First-principles data

compound  case  functional  remark  result
methylated amorphous SiO2 with 2.8 × 10¹⁴ Si-CH3/cm² and 1.4 × 10¹⁴ OH/cm² (SiOCH model)  hexamethyldisilazane adsorbed, 1.45 nm² cell  r2SCAN+rVV10  one patch of a glass that a learned potential made; the slab may have a lower form  change in surface dipole moment per simulation cell upon adsorption (positive when its positive end faces outward) 0.11 e Å; zero-point vibrational energy correction to E_ads 0.06 eV; harmonic entropy change of adsorption, ΔS_ads(250 °C, 1 bar) -206 J/(mol K)
clean W(110)  hexanethiol adsorbed, 1.13 nm² cell  r2SCAN+rVV10  -  change in surface dipole moment per simulation cell upon adsorption (positive when its positive end faces outward) 0.73 e Å; work function change ΔΦ on adsorption -1.18 eV; zero-point vibrational energy correction to E_ads 0.01 eV; harmonic entropy change of adsorption, ΔS_ads(250 °C, 1 bar) -208 J/(mol K)